DFT-HSE06 gives SnY2Rb2S6 (space group P-31m, no. 162) a computed energy gap of 2.34 eV.
DFT-r2SCAN gives FeNa4O3 (space group Cc, no. 9) a computed energy gap of 1.55 eV.
r2SCAN+rVV10 gives PtAcSb (space group P213, no. 198) a computed energy gap of 0.00 eV.
DFT-HSE06 gives CaCO3 (space group P213, no. 198) a computed energy gap of 6.97 eV.
r2SCAN+U gives NbFe2Li2O6 (space group P1, no. 1) a computed energy gap of 1.42 eV.
DFT-r2SCAN gives V2C (space group Pnma, no. 62) a computed energy gap of 0.00 eV. In experiments on VC0.5 (alloy, orthorhombic, Pbcn), the band gap is 0 eV (a metal, no gap).
GW (G0W0@r2SCAN) gives NiBa2H6 (space group Cmce, no. 64) (start: r²SCAN) a computed energy gap of 1.82 eV.
DFT-HSE06 gives TaBaLiO4 (space group I-4, no. 82) a computed energy gap of 6.31 eV.
DD-r2SCANH with spin-orbit coupling gives Ag7ZrF15 (space group Cm) a computed energy gap of 1.43 eV.
GW (G0W0@HSE06) predicts that KRb2CsS4 (space group C2, no. 5) has a computed energy gap of 4.55 eV.
r2SCAN+rVV10 predicts that BiCaK (space group F-43m, no. 216) has a computed energy gap of 1.34 eV.
DFT-HSE06 predicts that Cd2CuCsSe3 (space group Ama2, no. 40) has a computed energy gap of 0.73 eV.
DFT-HSE06 gives Lu2TeO6 (space group P-31c) a computed energy gap of 4.92 eV.
DFT-HSE06 predicts that ordered Mg0.5Cd0.5Se (space group Pna21, no. 33) has a computed energy gap of 2.59 eV.
DFT-HSE06 gives InSeF (space group R3m, no. 160) a computed energy gap of 0.97 eV.
DFT-PBE gives Mo4Li2O13 (space group C2, no. 5) a computed energy gap of 3.39 eV.